Calculations on a layer of atomic O on the Si-terminated NiSi2(111) surface (oxygen coverage 5.9 nm⁻²) with RPBE on rescaled rev-vdW-DF2 geometries (remark: the same calculation in rev-vdW-DF2 missed its lab check on pure metals; the layer reconstructs the surface, and other reconstructions may be lower; metastable, as a structure with a displaced host atom lies lower) yield a mean adsorption energy per O atom (O taken from gaseous H2O minus H2, negative if exothermic) of -0.11 eV.

Calculations on Fe on Si's site in 3C-SiC (F-43m) (in its lowest form at each charge) with DD-r2SCAN (remark: not checked against measurements) yield a principal value of the isotropic elastic dipole tensor, P, for q = -1 and E_F = E_VBM (positive = expansive) of 7.0 eV.

With rev-vdW-DF2, we obtain for the reaction cyclo[C(CH2CH3)CH2CH2CH2CH2CH2]* → cyclo[C(CH2CH3)CH2CH2CH2CH2CH]* + H* on Mo(321) a C-H bond length in the transition state (breaking bond) of 1.48 angstrom, a rigid-slab imaginary frequency at the first-order saddle point, given as a positive number of 795 1/cm, a net atomic Bader charges summed over the adsorbate in the transition state of -0.62 e and a zero-point vibrational energy correction to the forward reaction barrier of -0.13 eV.

With rev-vdW-DF2//r2SCAN+rVV10, we obtain for the reaction Ru(EtCp)2 → C14H17Ru* + H* (by C-H scission; Ru(EtCp)2 = bis(ethylcyclopentadienyl)ruthenium) at a full inhibitor layer of diethyl disulfide (bound by Et2S2 → 2 C2H5S*; 2.5 per nm²), less one molecule per cell, on bare Ru(0001) surface (1.57 nm² supercell) (remark: not checked against measurements) a saddle-point energy relative to the isolated reactants of -0.43 eV, an activation barrier from the adsorbed state of 0.54 eV, a change in transition-state energy on inhibition, inhibited minus uninhibited, most favourable site on each surface of 1.41 eV and a reaction energy from the separated reactants to the adsorbed products of -1.30 eV.

With PBEsol, we obtain for AlN in the flat-layer P6_3/mmc-type hexagonal structure (planarity imposed), 25% of cation sites occupied by In (0 GPa, Al36In12N48 quasirandom supercell, single configuration) (remark: not checked against measurements) a total energy relative to the wurtzite structure of 300.3 meV per formula unit.

With harmonic transition-state theory on rev-vdW-DF2, we obtain for the reaction of adsorbed IrF5 with adsorbed AlH3F to form adsorbed IrHF5 and AlH2F on Ir(111) (remark: this method missed its lab check on barriers; a bond is so stretched that an adsorbate may be little more than its pieces; the barrier may be far too high, as the path may not begin at the reactant's lowest pose; no saddle, and the path may rise further) a log10 of the forward rate constant in s⁻¹ at 200 °C, per site at unit coverages of -12.3, a log10 of the forward rate constant in s⁻¹ at 300 °C, per site at unit coverages of -7.9, a log10 of the forward rate constant in s⁻¹ at 400 °C, per site at unit coverages of -4.9 and a log10 of the reverse rate coefficient in s⁻¹ per surface site at 300 °C, for unit coverages of the reacting species of -2.1.

With PBEsol on rescaled r2SCAN geometries, we obtain for a freestanding 0.42-nm-thick (110)-oriented thin film of RuAl (ruthenium aluminide) (#221) (2-monolayer film, J ∥ [001], 300 K) (remark: not checked against measurements) a width-normalized ballistic conductance of 5.06 G₀/nm, a Sharvin conductance per unit area of 0.931 ×10¹⁵ S/m², a ballistic conductance per area normalized to the bulk value of 0.727 and an electrical conductivity normalized to the bulk value for the same constant relaxation time of 0.495.

With r²SCAN, we obtain for an O atom (bonded to 3 Ga; 3.21 Å from the defect) at an O vacancy (charge 0; the missing O was bonded to 1 In, 2 Ga and 1 Zn; nearest metals In at 1.4 Å, Ga at 1.8 Å, Zn at 2.5 Å, Ga at 2.5 Å and Ga at 3.5 Å) in non-crystalline In–Ga–Zn oxide with [In]:[Ga]:[Zn] = 1:2:1 (remark: not checked against measurements; a learned potential made the glass; with the core hole its sign may differ) a ΔE_B(O 1s, initial state) with respect to the pristine-film O average of 0.01 eV and an initial-state O 1s core-level shift (CLS) from the same atom's binding energy in the pristine structure of -0.11 eV.

Calculations on an O atom (bonded to 2 In and 1 Ga at 1.83 to 2.21 Å) in In-Ga-O in the amorphous phase (In:Ga at. ratio 1:1) (undefected host, quenched structure no. 3) with r2SCAN with semicore states (remark: such values missed their lab check; a learned potential made the glass) yield a ¹⁷O NMR quadrupolar coupling parameter C_Q of 4.52 MHz.

With r2SCAN+rVV10, we obtain for the etch step HBr(g) → Br (on 1 Zr) + H (on 1 O) (HBr splitting its H-Br bond, starting over Zr and O) on bare monoclinic ZrO2(-111) (1.33 nm² cell) a ZPVE correction to ΔE_rxn (product relative to separated reactants) of 0.15 eV.

With r2SCAN+rVV10, we obtain for polar orthorhombic (Pca21) ZrO2 with Ge on 6.25% of the cation sites ((111) film at -1% biaxial strain, one quasi-random Zr30Ge2O64 cell) (remark: not checked against measurements) an orientationally averaged static dielectric constant, clamped cell of 26.3, a static relative permittivity ε_r along the film normal at constant strain of 28.2, a one third of the trace of the optical dielectric tensor of 4.99, a static dielectric constant along the long a axis at fixed strain of 20.1, an ε_22(0), electronic plus ionic, at fixed strain of 27.7 and an ε_cc(0) at fixed strain, c being the polar axis of 31.0.

Calculations on Hf0.5Zr0.5O2 (Pca2₁) (on a (001) polar-phase template at -3% epitaxial strain, in its own energetically favored orientation, one Hf16Zr16O64 quasirandom configuration) with r²SCAN (remark: not checked against measurements) yield an energy relative to the polar orthorhombic Pca2_1 film of -63.6 meV per formula unit.

Calculations on Cu interstitial at the (111) intrinsic stacking fault in BN (boron nitride) (#216) (q = +1) with PBEsol on r2SCAN geometries (remark: not checked against measurements) yield a minimum segregation energy over sites in the planar fault, for the side of the polar fault on which the defect has the lower energy, negative if bound to the fault of -0.742 eV.

With rev-vdW-DF2, we obtain for the reaction C2* → 2 C* on Ni/Si-terminated NiSi(010) (axes b < a < c) (remark: this method missed its lab check; the surface itself rearranges) an activation barrier relative to the adsorbed reactant of 1.35 eV.

With r²SCAN, we obtain for the V_O+H complex in a-InGaO with In:Ga = 3:1 (q = +1, H bound to 3 In at 1.96/2.05/2.25 Å, closest H···O contact 2.69 Å) (remark: a learned potential made the glass; this method's wavenumbers just missed their lab check) a frequency of the highest harmonic H mode of 1123 1/cm and a Bader charge of H of -0.48 e.

With transition-state theory on HSE06-D3(BJ)//r2SCAN+rVV10, we obtain for the reaction O-H* + Ru(PhEt)(Et-chd) → O-Ru(PhEt)(Et-chd·H)* (Ru(PhEt)(Et-chd) = (1-ethyl-1,4-cyclohexadiene)(ethylbenzene)ruthenium) at a full inhibitor layer of acetic acid (bound by AcOH + OH* → C2H3O2* + H2O; 3.4 per nm²) on a-SiO2 (4.1 OH/nm²) (A = 1.45 nm², P = 10 Pa) (remark: not checked against measurements; a spectator ligand has slipped on or left its metal; an unconfirmed saddle; one patch of a glass that a learned potential made; the slab has a lower form; with estimated vibrations) a decadic logarithm of the rate coefficient in s⁻¹ for reaction out of the adsorbed state at 250 °C of -16.1.